{"formula": "orthorhombic Ge4 Nb1 Ti1", "sg": "F222", "xc": "LDA", "cell volume per atom [Å³/atom]": 15.3}